{"formula": "Co3Cu5", "sg": "Fmmm", "xc": "r2SCAN meta-GGA", "theoretical band gap [eV]": 0.0}
{"formula": "Zr7ScPb8", "sg": "Cm", "xc": "PET-OMAD-S (machine-learned potential)", "bulk modulus [GPa]": 87}
{"formula": "In₂GaAl₂Sb₅", "sg": "I-4m2, No. 119", "case": "(1 0 0) face, 6.7 Å slab", "xc": "HSE06 hybrid DFT", "electron affinity [eV]": 4.5}
{"formula": "CdHgZn2Te4", "sg": "P-4m2", "case": "Se substituting for Te (next to 2 Hg and 2 Zn), 6.25% Se", "xc": "HSE06 hybrid DFT", "lattice constant a [Å]": 4.465, "lattice constant c [Å]": 12.70, "mean distance from the doped site to its 4 nearest neighbours [Å]": 2.620, "change in volume per atom [%]": -1.220}
{"formula": "MgZr₆N", "sg": "P-1, No. 2", "case": "Nb substituting for Zr (14-fold site), on 1 of 18 sublattice sites", "xc": "HSE03+SOC", "density of states within about 0.4 eV of the Fermi level [states/eV per atom]": 0.736}
{"formula": "MgCd₂ZnO₄", "sg": "C2/m, No. 12", "case": "(0 1 0) face, 6.3 Å slab", "xc": "HSE06 hybrid DFT", "electron affinity [eV]": 4.1}
{"formula": "ScCuSe₂", "sg": "P3m1, No. 156", "case": "(11-20) face, 11.7 Å slab", "xc": "HISS", "ionization energy [eV]": 5.8}
{"formula": "CaRuP", "sg": "P4/nmm, No. 129", "case": "(1 0 0) face, 12.1 Å slab", "xc": "DFT-LDA", "density of states within about 0.2 eV of the Fermi level [states/eV per atom]": 0.707}
{"formula": "KBaBi", "case": "(11-20) film, about 12 Å thick", "xc": "N12-SX", "ionization energy [eV]": 2.2}
{"formula": "Sr₂Ag₂In", "sg": "C2/c, No. 15", "case": "(1 0 0) face, 10.2 Å slab", "xc": "HSE06 hybrid DFT", "theoretical band gap [eV]": 0.0}
{"formula": "HfRhSi", "sg": "Pnma, No. 62", "case": "(0 0 1) face, 11.1 Å slab", "xc": "DFT-LDA", "remark": "doubtful: it includes the strain energy of another functional's geometry", "surface energy [J/m²]": 3.0}
{"formula": "InMnTiS₃", "sg": "Cmcm, No. 63", "xc": "HSE06 hybrid DFT", "remark": "not the ground state; doubtful", "largest spin moment on one atom [μB]": 4.274}